When Al₂YZr₂ (space group P4/mbm, tetragonal) is calculated with DFT-r2SCAN, the cell volume per atom is 22.0 Å³ per atom. We ran DFT-r2SCAN on Ir₂NbV (space group P4/mmm, tetragonal) and found that its site-averaged V spin moment (incl. induced contributions) is 1.55 μ_B. We ran DFT-r2SCAN on Ho₅In₃ (space group I4/mcm, tetragonal) and found that its shortest Ho–Ho distance is 2.99 Å, its shortest In–In distance is 2.99 Å and its shortest Ho–In distance is 3.14 Å. We ran DFT-r2SCAN on MoNi₆Ti (space group Pmm2, orthorhombic) and found that its imaginary part of the interband dielectric function at 0.5 eV is 46, its imaginary part of the interband dielectric function at 0.75 eV is 48, its imaginary part of the interband dielectric function at 1 eV is 44, its imaginary part of the interband dielectric function at 1.25 eV is 42, its imaginary part of the interband dielectric function at 1.5 eV is 41 and its imaginary part of the interband dielectric function at 2 eV is 37. We ran DFT-r2SCAN on BaMgRhIn2 (space group P4/mmm) and found that its n(Ba 5p) per atom summed over filled states is 5.9, its normalized first moment of the occupied Ba 5p projected density of states about EF is -14.20 eV, its n(Rh 4d) per atom summed over filled states is 8.6, its normalized first moment of the occupied Rh 4d projected density of states about EF is -2.69 eV, its n(In 5s) per atom summed over filled states is 1.4 and its normalized first moment of the occupied In 5s projected density of states about EF is -5.58 eV. When F₁₂NiRh₂ (space group P1̄, triclinic) is calculated with r2SCAN+U+rVV10, the Néel temperature is 53 K, the mean-field ordering temperature is 90 K, the θCW is -7.0 K, the magnon energy bandwidth is 32 meV, the maximum spin-wave velocity is 4.9 km/s and the minimum spin-wave velocity is 3.2 km/s. When BrClFLa (space group R3m, rhombohedral) is calculated with r2SCAN+rVV10 shifted to the HSE06 gap, the absorption threshold for vertical transitions at α = 1 μm⁻¹ is 5.56 eV, the theoretical absorption onset energy minus bandgap is 0.23 eV, the absorption threshold for vertical transitions at α = 10 μm⁻¹ is 5.71 eV, the direct contribution to the absorption coefficient at 589 nm is 0.00 per μm and the ideal solar cell efficiency η (thickness L = 0.5 μm, direct absorption) is 0.0 %. When Al₃Pd₄Zr₂ (space group C2/m, monoclinic) is calculated with DFT-r2SCAN, the cell volume per atom is 16.8 Å³ per atom. We ran DFT-HSE06 on IKO₆Rh (space group P312, trigonal) and found that its theoretical smallest direct gap is 1.88 eV. When CaPuGe2O7 (space group C2) is calculated with DFT-r2SCAN, the hole effective density of states (Nv) at 300 K is 3e+20 cm⁻³, the E(VB) − E(VB−1) in the spin channel of the valence-band maximum is 0.19 eV and the energy separation between the spin-up and spin-down valence-band maxima is 1.54 eV. We ran DFT-r2SCAN on Ga₂Y (space group I4₁/amd, tetragonal) and found that its n(Y 4d) per atom summed over filled states is 2.0, its normalized first moment of the occupied Y 4d projected density of states about EF is -1.96 eV, its n(Ga 4s) per atom summed over filled states is 0.9, its normalized first moment of the occupied Ga 4s projected density of states about EF is -7.22 eV, its n(Ga 4p) per atom summed over filled states is 2.4 and its normalized first moment of the occupied Ga 4p projected density of states about EF is -2.83 eV. When Dy₃Na₄Se₈Tm (space group R3̄m, rhombohedral) is calculated with r2SCAN+rVV10 shifted to the HSE06 gap, the refractive index at 589 nm (E ⊥ c) is 2.58 and the index of refraction for c-polarized light (589 nm) is 2.40.